Simulation summary

reaction Ir(EtCp)(cod)* + O* → Ir(cyclo[CCH2CH2CHCHCH2CH2CH])(EtCp)* + OH* on Ir(111) precovered with 5.0 O per nm², 1.61 nm² cell, cod: 1,5-cyclooctadiene by r2SCAN+rVV10//rev-vdW-DF2 (remark: the same calculation in rev-vdW-DF2 missed its lab check on clean surfaces' barriers; a lower path, on which other bonds change too, may exist; only an estimate, as no saddle converged; the clean surface's cell may differ in width) -> energy of the transition state less that on the clean surface, both relative to the gas 0.04 eV